free-standing (211) slab of antipolar orthorhombic (Pbca) ZrO₂ with 5 cation layers, indexed on a 10.1 × 5.3 × 5.1 Å cell, at -3% biaxial strain, bare by r²SCAN+rVV10 (remark: not checked against measurements) => mean bond length in cation layer 1 (counted from the surface, mean of both faces) 2.107 Å, mean bond length in cation layer 2 (counted from the surface, mean of both faces) 2.134 Å, mean bond length in cation layer 3 (counted from the surface, mean of both faces) 2.126 Å